DFT results

Task: estimate the GGA-PBEsol result for Y4Au3Zn (space group P4/mmm).
Answer: D(E) averaged from about 0.4 eV below to about 0.4 eV above E_F 0.723 states/eV per atom

Q: What does HSE06 give for a (110)-oriented Al₂SSi surface (space group I4̄2d) (11.7 Å film)?
A: The calculated bandgap is 1.3 eV.

Q: What does HSE06 give for a neutral vacancy on the Ga sublattice (V_Ga) (site 2 of 3) in Al₃Ga₃InN₇ (space group R3m) (42-atom cell, from the pure elements) (remark: doubtful: it includes the strain energy of another functional's geometry)?
A: The formation energy is 7.7 eV.

Task: estimate the GGA-PBEsol result for a (110)-oriented CHfN₃Zr₃ surface (space group P4mm) (9.1 Å film).
Answer: work function Φ 2.5 eV

Task: estimate the GGA-PBEsol result for a (100)-oriented Ag₂CuSbSe₄ surface (space group I4̄2m) (11.5 Å film).
Answer: work function Φ 4.9 eV

Task: estimate the TASK result for a thin (0001)-oriented layer of Ag₃Au₂ (about 12 Å thick ({111} on the underlying cubic axes), with Li for the outermost Ag).
Answer: D(E) averaged from about 0.2 eV below to about 0.2 eV above E_F 0.320 states/eV per atom

Task: estimate the HLE16 result for Hg₂In₃Li₃S₅Se₃ (space group P1).
Answer: harmonic mean of the directional hole effective masses 0.848 m0

Task: estimate the LDA result for the (10-10) surface of Ni2Cu3Al3 (space group P-62m) (16.8 Å film).
Answer: work function Φ 4.8 eV

Task: estimate the PET-MAD-S 1.6 (machine-learned potential) result for a neutral Zr vacancy in Hf3ZrC4 (space group Pm-3m) (32-atom cell, from the pure elements) (remark: doubtful: the cell's symmetry or starting geometry may have kept it from a lower structure).
Answer: formation energy 9.0 eV

Q: What does SevenNet-0 (machine-learned potential) give for Zn substituting for Co (next to 10 Co and 2 W) in WCo8 (space group I4/mmm) (1 in 24)?
A: The substitution energy E_sub is 0.7 eV.

Q: What does PBEsol+DMFT give for Nb substituting for Mg in MgGeAs2 (space group I-42d) (1 in 10)?
A: The highest long-lived on-site d-electron moment in the paramagnetic (PM) phase is 1.058 μ_B and the largest instantaneous d-shell moment m_inst is 1.895 μ_B.

Q: What does MACE-MPA-0 (machine-learned potential) give for neutral N at an interstitial site (Nᵢ) in AlAu₃Pd (space group C2/m) (30-atom cell, from the pure elements)?
A: The formation energy is 1.3 eV.

Task: estimate the r²SCANh result for substitutional vanadium on the Ti site (site 1 of 2) in La₂O₉SiTi₂ (space group C2/m) (1 in 4) (remark: doubtful).
Answer: calculated width of the largest electronic gap close to E_F 1.547 eV and total spin moment per cell 1 μ_B

Q: What does LDA give for In₅P₂Sb₃ (space group Imm2) (remark: doubtful: it includes the strain energy of another functional's geometry)?
A: The heat of formation is -0.1 eV per atom.

Task: estimate the r²SCAN result for a (110)-oriented AlZn surface (space group P4/mmm) (7.9 Å film) (remark: doubtful).
Answer: D(E) averaged from about 0.2 eV below to about 0.2 eV above E_F 0.313 states/eV per atom

Q: What does vdW-DF2 give for HfTiS2Se2 (space group P2/m)?
A: The volume is 25 Å³ per atom.

Q: What does DD-RSH-CAM give for a neutral Ge-on-Cd antisite defect (Ge_Cd) in CdGeNa₂O₄ (space group I4̄) (40-atom cell)?
A: The calculated width of the largest electronic gap close to E_F is 4.183 eV and the calculated HOMO-LUMO gap is 4.183 eV.

Task: estimate the GGA-PBEsol result for a (110)-oriented GeMg₄Rh₅ surface (space group P4/mmm) (8.6 Å film).
Answer: D(E) averaged from about 0.2 eV below to about 0.2 eV above E_F 0.801 states/eV per atom

Q: What does optB88-vdW give for a (010)-oriented Au₂NbTa surface (space group Cmm2) (8.4 Å film)?
A: The D(E) averaged from about 0.2 eV below to about 0.2 eV above E_F is 0.754 states/eV per atom.

Task: estimate the r²SCAN result for substitutional Lu on the Cd site (Lu_Cd) in B1 cadmium oxide (25% Lu).
Answer: cell length a 4.779 Å and mean dopant-site bond length (CN = 6) 2.390 Å

Q: What does WC give for the (100) surface of IrB2 (space group Pmmn) (7.8 Å film)?
A: The calculated bandgap is 0.0 eV.

Task: estimate the GGA-PBEsol result for a neutral vacancy on the S sublattice (V_S) (site 3 of 3) in BaGaS₄Sb (space group P2₁/m) (28-atom cell).
Answer: average outward movement of the atoms coordinating the defect site -0.404 Å and greatest distance moved by any host atom 0.515 Å

Task: estimate the vdW-DF2 result for the (100) surface of BaCuBiAs (space group P4/nmm) (4.4 Å film) (remark: doubtful: it includes the strain energy of another functional's geometry).
Answer: surface energy γ 0.4 J/m^2

Task: estimate the SCAN result for Pb₂SeTe (space group C2/m).
Answer: calculated HOMO-LUMO gap 0.779 eV

Task: estimate the PBEsol+DMFT result for substitutional Sn on the Ni site (Sn_Ni) in spinel nickel germanate (6.25% Sn).
Answer: highest long-lived on-site d-electron moment in the paramagnetic (PM) phase 1.886 μ_B and largest instantaneous d-shell moment m_inst 1.918 μ_B

Q: What does r²SCAN give for substitutional B on the N site (B_N) (site 1 of 5) in CCr₃N₅Ti₃ (space group P3m1) (1 in 20) (remark: not the ground state)?
A: The substitution energy E_sub is 2.7 eV.

Task: estimate the HSE06 result for a (101)-oriented As₃Ca₄La₂O₂ surface (space group I4/mmm) (13.3 Å film) (remark: doubtful: it includes the strain energy of another functional's geometry).
Answer: surface energy γ 0.8 J/m^2

Q: What does r²SCAN give for the (010) surface of BaIr2Sn2 (space group Fddd) (11.5 Å film)?
A: The surface energy γ is 1.0 J/m^2.

Task: estimate the TASK result for Cd₄HgS₂Se₃ (space group Cm).
Answer: calculated bandgap 1.6 eV

Task: estimate the DD-r²SCANH result for LaNa₂Se₄Y (space group P2/m).
Answer: calculated width of the largest electronic gap close to E_F 3.405 eV and calculated HOMO-LUMO gap 3.405 eV

Q: What does r²SCAN give for AuMg₂Sn (space group P4/mmm)?
A: The heat of formation is -0.3 eV per atom.

Task: estimate the optB88-vdW result for Pd2Au8Ag (space group C2/m) (remark: doubtful: it includes the strain energy of another functional's geometry).
Answer: heat of formation 0.0 eV per atom